{"compound": "a-Si3N4 with an areal density of 4.3 per nm² for NH2 and 4.3 per nm² for NH", "system": "reaction C5H9O2* + H2O → tBuCOOH + OH* at a full inhibitor layer of pivalic acid (bound by tBuCOOH + NH2* → C5H9O2* + NH3; 3.4 per nm²), A = 1.16 nm² per cell", "method": "ωB97M-V//r²SCAN+rVV10", "remark": "r2SCAN+rVV10 missed its lab check on layers' densities and losses; its edge-sharing tetrahedra may be unusually reactive; one patch of a glass that a learned potential made; the slab has a lower form", "reaction energy (from the separated reactants to the adsorbed products) [eV]": -0.82, "reaction energy (from the separated reactants to the separated products) [eV]": 0.18, "desorption energy of the gaseous product [eV]": 1.00}
{"compound": "reaction N(CH3)2* + O* → CH3NCH2* + OH* on the Ru(0001) surface", "method": "r²SCAN+rVV10//rev-vdW-DF2", "remark": "not checked against measurements", "reaction energy (each species adsorbed separately) [eV]": 0.44}
{"compound": "Ta(NH)Br5* isomerization to Ta(HBr)NBr4* on ε-TaN(10-11) (N termination)", "method": "r²SCAN+rVV10//rev-vdW-DF2", "remark": "this method puts whole depositions too far uphill", "reaction energy (each species adsorbed separately) [eV]": 1.11}
{"compound": "hydrogenated amorphous silicon carbonitride (SiCN:H) with 39% H (modelled as Si36N22C28H54)", "system": "reaction Si-H + H2S → Si-SH + H2 of one molecule with one Si-H bond, at one 1.5 Å bond picked for a low product, with the attacked Si bonded to 1 H, 1 N and 2 C, and the leaving H to 1 Si", "method": "rev-vdW-DF2 on r²SCAN+rVV10 geometries", "remark": "the same calculation in r2SCAN+rVV10 missed its lab check on reaction energies; the glass is a bond-switching model", "reaction energy (from the free gas and the empty glass, with the by-product removed to the gas, negative if favourable) [eV]": -0.83}
{"compound": "otherwise bare Si(001)-2×1 surface with rebonded SB-type steps", "system": "reaction H* + H* → H2(g) (recombinative desorption) at two neighbouring rebonded atoms at a step's foot (Si-H and Ge-H), A = 4.73 nm² per surface cell", "method": "HSE06-D3(BJ)//r²SCAN+rVV10", "remark": "not checked against measurements; a structure isn't fully relaxed; the steps were kept buckled, though a level form with spins is lower in some methods", "reaction energy (to the separated products) [eV]": 1.76, "reaction energy (to the adsorbed products, before desorption) [eV]": 1.64, "desorption energy of the gaseous product [eV]": 0.12}
{"compound": "α-cristobalite SiO2(101) with 4.9 single silanols per nm²", "system": "reaction O-SiPh(OMe)2* + H → O-SiPh(OMe)* + MeOH (ligand's removal by a hydrogen atom; following O-H* + SiPh(OMe)3 → O-SiPh(OMe)2* + MeOH; the grafted Si is bonded to one O of the surface), 1.63 nm² cell", "method": "ωB97M-V//r²SCAN+rVV10", "remark": "not checked against measurements", "reaction energy (from the separated reactants to the separated products) [eV]": 1.18}
{"compound": "dissociation of adsorbed HCOOH into adsorbed CHOH and O on O-precovered Mo(110) (10.7 O atoms per nm²)", "system": "in-plane cell area 1.12 nm²", "method": "rev-vdW-DF2", "remark": "not checked against measurements; the layer rearranges into a lower form than its reference; the layer has a lower arrangement that the search missed", "reaction energy (each species adsorbed separately) [eV]": -1.02}
{"compound": "surface reaction hfac(ads) + HCOOH(ads) → Hhfac(ads) + HCOO(ads) on Rh(111)", "system": "Hhfac: hexafluoroacetylacetone (enol), hfac: hexafluoroacetylacetonate", "method": "optB88-vdW//rev-vdW-DF2", "remark": "not checked against measurements", "reaction energy (each species adsorbed separately) [eV]": -0.56}